First-principles data

crystal & functional & lattice thermal conductivity along a at 300 K by the Boltzmann equation in HSE06 [W/(m K)] & lattice thermal conductivity along b at 300 K by the Boltzmann equation in HSE06 [W/(m K)] & lattice thermal conductivity along c at 300 K by the Boltzmann equation in HSE06 [W/(m K)] & free path beyond which half of the heat is carried at 300 K by the Boltzmann equation in HSE06 [nm] & mean lattice thermal conductivity with one isotope of each element at 300 K by the Boltzmann equation in HSE06 [W/(m K)] & share of the heat-carrying phonons' scattering that is by four-phonon collisions at 300 K by the Boltzmann equation in HSE06 [%] & measured \\
\hline
10H-zinc sulphide & hybrid DFT (HSE06) & 29.93 & 29.93 & 22.40 & 329.3 & 29.79 & 15.7 & ZnS (phase not stated): thermal conductivity = 0.27 W/(cm K) (300 K, pulse method); ZnS (wurtzite, P63mc): thermal conductivity = 27 W/(m K) (in the basal plane) \\